Computed values

## Pt₂In₃(10-10) (P-3m1, No. 164), 11.8 Å film
DFT-PBEsol results
γ_surf: 1.35 J m-2

## Nb₂W₃Mo₂ (R-3m, No. 166), neutral vacant Nb site, 28-atom cell, from the pure elements
DFT-PBEsol results
formation energy E_f: 4.03 eV

## InAlAsSb (Pmmn, No. 59)
DFT (LDA) results
density of states N(E) averaged over approximately EF ± 0.4 eV: 0.394 states/eV per atom

## CuP₂BiSe₆ (R-3, No. 148), 2D sheet, 1 layer
PET-OMAD-S+D3(BJ) (machine-learned potential) results
cleavage energy: 0.56 J m-2

## YRh₂Sn (P6₃/mmc, No. 194), neutral Rh on the Y site, 32-atom cell
DFT (r2SCAN) results
average nearest-neighbor outward relaxation at the defect site: -0.154 Å
displacement d_max of the most displaced host atom: 0.174 Å

## La₂Hf₂O₅Se₂(101) (I4/mmm, No. 139), 4.0 Å film
DFT-PBEsol results
γ_surf: 0.84 J m-2

## CaO3 (Aea2)
DFT-PBEsol results
computed Eg (direct): 2.384 eV

## LiFeMoO4Cl (P21/m), Ag substituting for Fe, 1 in 4
EV93 results
net spin magnetisation per cell: 13 μB
largest local magnetic moment (spin contribution): 3.783 μB